Computed values

r2SCAN+rVV10 predicts that the neutral point defect B_i in Sc4Rh2CoPd (R-3m) (32-atom cell, from the pure elements) has a defect formation energy of 1.07 eV.